Computed values

crystal, symmetry, system, theory, result
monoclinic HfO2, P21/c, "C on O's site next to La on Hf's site, on the O site with 4 Hf neighbours at a mean 2.20 Å, net spin 1 μB at charge 0 and 0 μB at charge -1", DD-r2SCAN, mass-weighted displacement ΔQ between the charge states (0/-1) 2.83 amu^½ Å; largest displacement of an atom between the charge states (0/-1) 0.14 Å
α-Al2O3, R-3c, "Na on Al's site, net spin 1 μB at charge -1 and 0 μB at charge -2", HISS, mass-weighted displacement ΔQ between the charge states (-1/-2) 1.51 amu^½ Å; largest displacement of an atom between the charge states (-1/-2) 0.15 Å